First-principles data

## amorphous SiOCN with 11% H (modelled as Si40O40N18C10H14), reaction Si-N + H2O → Si-OH + H-N of one molecule with one Si-N bond, at one 1.72 Å bond picked as typical, with the attacked Si bonded to 2 O and 2 N, and the leaving N to 3 Si at angles of 122° and 127° to the bond, with the molecule beside it, before it reacts
r²SCAN+rVV10 results
remark: the glass is a bond-switching model
d(Si–N) between the attacked and leaving atoms: 1.73 Å
distance from the molecule-derived O to the attacked Si site: 3.01 Å
O(molecule)–H(transferred) distance: 0.97 Å
N(leaving)–H(transferred) distance: 3.45 Å

## Si36N22C28H54 model of a-SiCN:H at 39 at% H, reaction Si-N + HCl → Si-Cl + H-N of one molecule with one Si-N bond, at one 1.77 Å bond picked as typical, with the attacked Si bonded to 3 N and 1 C, and the leaving N to 3 Si at angles of 118° and 122° to the bond, at the transition state
r²SCAN+rVV10 results
remark: the glass is a bond-switching model; the highest of 2 saddles
d(Si–N) between the attacked and leaving atoms: 2.19 Å
distance from the molecule-derived Cl to the attacked Si site: 2.52 Å
Cl(molecule)–H(transferred) distance: 3.29 Å
N(leaving)–H(transferred) distance: 1.03 Å

## a-SiN:H ([H] = 20 at.%, cell composition Si44N62H26), reaction Si-N + NH3 → Si-NH2 + H-N of one molecule with one Si-N bond, at one 1.78 Å bond picked for a low transition state, with the attacked Si bonded to 1 H and 3 N, and the leaving N to 3 Si at angles of 107° and 120° to the bond, at the transition state
r²SCAN+rVV10 results
remark: the glass is a bond-switching model
d(Si–N) between the attacked and leaving atoms: 2.45 Å
distance from the molecule-derived N to the attacked Si site: 1.91 Å
N(molecule)–H(transferred) distance: 1.02 Å
N(leaving)–H(transferred) distance: 2.35 Å

## Si46N32C26H28 model of a-SiCN:H at 21 at% H, reaction Si-N + NH3 → Si-NH2 + H-N of one molecule with one Si-N bond, at one 1.84 Å bond picked for a low transition state, with the attacked Si bonded to 1 N and 3 C, and the leaving N to 3 Si at angles of 84° and 132° to the bond, with the molecule beside it, before it reacts
r²SCAN+rVV10 results
remark: the glass is a bond-switching model
d(Si–N) between the attacked and leaving atoms: 1.91 Å
distance from the molecule-derived N to the attacked Si site: 2.00 Å
N(molecule)–H(transferred) distance: 1.02 Å
N(leaving)–H(transferred) distance: 2.25 Å